{"formula": "Cd2Al3GaTe8", "sg": "C2", "xc": "PET-OMAD-S (machine-learned potential)", "shear modulus (Hill average) [GPa]": 17.48, "Young's modulus (Hill average) [GPa]": 43.65, "Poisson's ratio (Hill average)": 0.248, "longitudinal speed of sound in a polycrystal [km/s]": 3.155, "transverse speed of sound in a polycrystal [km/s]": 1.826, "elastic Debye temperature [K]": 190.9}